{"compound": "C20H14O4", "space_group": "P-1", "method": "r2SCAN+rVV10", "heat of formation [eV atom⁻¹]": -0.2}
{"compound": "BaPdScSe3", "space_group": "P21/m", "method": "r2SCAN+rVV10", "average interband dielectric loss factor ε″ over the 800–2500 nm band": 3.5}
{"compound": "AgScSeS", "space_group": "R3m", "method": "r2SCAN", "calculated band-gap energy [eV]": 1.3}
{"compound": "Bi3AlS6", "space_group": "Cmc21", "method": "r2SCAN+rVV10", "Al–S nearest-neighbor distance [angstrom]": 2.23, "Bi–S nearest-neighbor distance [angstrom]": 2.70}
{"compound": "La4IrSn", "space_group": "P21/m", "method": "r2SCAN", "Fermi-level DOS projected onto La 5d orbitals (per eV per La atom)": 0.73, "Fermi-level DOS projected onto La 4f orbitals (per eV per La atom)": 0.076, "Fermi-level DOS projected onto Ir 5d orbitals (per eV per Ir atom)": 0.20, "Fermi-level DOS projected onto Sn 5s orbitals (per eV per Sn atom)": 0.024, "Fermi-level DOS projected onto Sn 5p orbitals (per eV per Sn atom)": 0.29}
{"compound": "CaRh4As12", "space_group": "Im-3", "method": "r2SCAN", "average Bader charge of Ca [e]": 1.44, "average Bader charge of Rh [e]": -0.17, "average Bader charge of As [e]": -0.06}
{"compound": "ScCuSi", "space_group": "P-62m", "method": "r2SCAN", "CIELAB lightness": 75, "colour parameter a*": 0.00, "color parameter b*": 2, "C*ab": 2}
{"compound": "ErAgGe", "space_group": "P-62m", "method": "r2SCAN", "solar absorptance αs (opaque) [%]": 51, "visible light transmittance of a 10 nm film [%]": 24, "hyperbolic bandwidth [eV]": 0.00, "average interband dielectric loss factor ε″ over the 800–2500 nm band": 18}
{"compound": "LaAu2GaAl", "space_group": "P4/nmm", "method": "r2SCAN", "reflection dip wavelength λ_dip [nm]": 600, "reflectivity at the bottom of the spectral dip [%]": 50}
{"compound": "SrPbBi2TiNb2O12", "space_group": "I4mm", "method": "HSE06", "calculated Eg (direct) [eV]": 3.18, "calculated E_gap with SO coupling [eV]": 2.35, "calculated Eg^dir (with SOC) [eV]": 3.18}
{"compound": "La4As2N2Se", "space_group": "C2/m", "method": "r2SCAN+rVV10", "heat of formation [eV atom⁻¹]": -1.7}
{"compound": "BaCu3Zn2", "space_group": "P6/mmm", "method": "r2SCAN", "density of states at the Fermi energy [per eV per atom]": 0.43}
{"compound": "HfVBr6", "space_group": "P-31m", "method": "r2SCAN+U+rVV10", "electron effective mass [m0]": 1.70}
{"compound": "LaSnF5", "space_group": "C2/c", "method": "r2SCAN", "average Bader charge of La [e]": 2.39, "average Bader charge of Sn [e]": 1.61, "average Bader charge of F [e]": -0.80}
{"compound": "TlErP2Se6", "space_group": "P21", "method": "r2SCAN+rVV10", "remark": "4f levels left out", "bandgap pressure coefficient αP [meV/GPa]": -108, "calculated volume deformation potential of the band gap aV [eV]": 3.13, "calculated V(∂Eg^dir/∂V) [eV]": 2.82, "B [GPa]": 28.9}
{"compound": "KBi(C2O4)2·5H2O", "space_group": "Fdd2", "method": "r2SCAN+rVV10 shifted to the HSE06 gap", "direct-transition absorption onset at α = 1 × 10⁴ cm⁻¹ [eV]": 4.53, "calculated optical absorption onset relative to Eg [eV]": 0.28, "direct-transition absorption onset at α = 10 × 10⁴ cm⁻¹ [eV]": 4.58, "direct absorption coefficient at 589 nm [per μm]": 0.00, "photovoltaic efficiency limit of a 0.5 μm film from direct optical transitions [%]": 0.0}